Within PBE+D3(BJ), a sheet of ZrTiP2Cl2 [Pmm2] (2 layers) is found to have an electronic DOS in a window of about ±0.2 eV centered on the Fermi energy of 0.148 states/eV per atom.

Within DFT-PBE, Al3Co2 [C2/m] is found to have an electronic DOS in a window of about ±0.2 eV centered on the Fermi energy of 0.533 states/eV per atom.

Within DFT-PBEsol, a (0001) film of RhPt2 (film thickness ~14 Å, {111}-oriented with respect to the parent cubic axes, Au in place of the outermost Pt) is found to have an electronic DOS in a window of about ±0.2 eV centered on the Fermi energy of 1.597 states/eV per atom.

Within DFT-PBE, the B2 FeCo(110) surface [Pm-3m] (film thickness 10.0 Å) is found to have an electronic DOS in a window of about ±0.2 eV centered on the Fermi energy of 0.639 states/eV per atom, a spin polarization near the Fermi level of -51.26 % and a highest spin moment of any atom of 2.902 μ_B.

Within DFT-PBE, the MoB4(110) surface [Immm] (film thickness 12.6 Å) is found to have an electronic DOS in a window of about ±0.2 eV centered on the Fermi energy of 0.207 states/eV per atom.

Within DFT (LDA), a (100) film of Ni4WHf (thickness ≈ 8 Å, indexed as {001} in the underlying tetragonal cell, Pt substituted for the outermost Ni) is found to have an electronic DOS in a window of about ±0.2 eV centered on the Fermi energy of 0.890 states/eV per atom.

Within rev-vdW-DF2, SnSi2C3 [Imm2] is found to have an electronic DOS in a window of about ±0.2 eV centered on the Fermi energy of 0.272 states/eV per atom.

Within DFT (LDA), TiWC2 [R-3m] is found to have an electronic DOS in a window of about ±0.2 eV centered on the Fermi energy of 0.305 states/eV per atom and an average electron speed at the Fermi level of 6.139 10⁵ m/s.

A sheet of TiOCl [Pmmn] (layer number N = 1) was studied in rev-vdW-DF2, where its electronic DOS in a window of about ±0.2 eV centered on the Fermi energy equals 0.509 states/eV per atom.

The (100) surface of HfTiN [Pmn21] (6.2 Å film) was studied in DFT-PBE, where its electronic DOS in a window of about ±0.2 eV centered on the Fermi energy equals 0.989 states/eV per atom.

the RuSrO3(001) surface [Pnma] (film thickness 8.4 Å) was studied in DFT-PBE, where its electronic DOS in a window of about ±0.2 eV centered on the Fermi energy equals 0.385 states/eV per atom and its spin polarization near the Fermi level equals -21.19 %.

Measurements on RhFe (Pm-3m) find an ordered moment of 3.2 μB (CsCl type, for Fe, ferromagnetic phase, neutron diffraction). CsCl-type RhFe was studied in optB88-vdW, where its electronic DOS in a window of about ±0.2 eV centered on the Fermi energy equals 1.056 states/eV per atom, its average electron speed at the Fermi level equals 2.925 10⁵ m/s, its spin polarization near the Fermi level equals -81.49 % and its highest spin moment of any atom equals 3.201 μ_B.

The (100) surface of Ti2GeSi3 [C2] (8.5 Å film) was studied in DFT-PBE, where its electronic DOS in a window of about ±0.2 eV centered on the Fermi energy equals 0.503 states/eV per atom.

the L10 NiPd(110) surface (film thickness 9.4 Å) was studied in DFT (r2SCAN), where its electronic DOS in a window of about ±0.2 eV centered on the Fermi energy equals 1.154 states/eV per atom, its spin polarization near the Fermi level equals -78.38 % and its highest spin moment of any atom equals 1.069 μ_B.

A (001) film of MnO (about 11 Å thick, with cobalt in place of the outermost manganese) was studied in DFT-PBEsol, where its electronic DOS in a window of about ±0.2 eV centered on the Fermi energy equals 0.721 states/eV per atom, its spin polarization near the Fermi level equals -29.58 % and its highest spin moment of any atom equals 4.163 μ_B.

Within DFT-PBE, the (11-20) surface of Ti2C [R-3m] (4.6 Å film) is found to have an electronic DOS in a window of about ±0.2 eV centered on the Fermi energy of 1.190 states/eV per atom.